{"compound": "WRe", "space_group": "No. 156", "system": "external pressure of 16 GPa", "method": "EAM (force field)", "enthalpy relative to the CsCl type structure [meV/atom]": -260.8}
{"compound": "iron palladium", "space_group": "No. 166", "system": "external pressure of 1.5 GPa", "method": "r²SCAN", "remark": "doubtful: it includes the strain energy of another functional's geometry", "enthalpy relative to the CsCl type structure [meV/atom]": -16.65}
{"compound": "L11 PtCu", "system": "external pressure of 12 GPa", "method": "PET-OMAD-S (machine-learned potential)", "enthalpy relative to the CsCl type structure [meV/atom]": -56.57}
{"compound": "TiNi", "space_group": "R-3m", "system": "at 9 GPa", "method": "MEAM (force field)", "enthalpy relative to the CsCl type structure [meV/atom]": 446.3}
{"compound": "PtMn", "space_group": "P4/mmm", "system": "at 10 GPa, started as Cmmm", "method": "LAK", "remark": "doubtful: it includes the strain energy of another functional's geometry", "enthalpy relative to the CsCl type structure [meV/atom]": -1.730}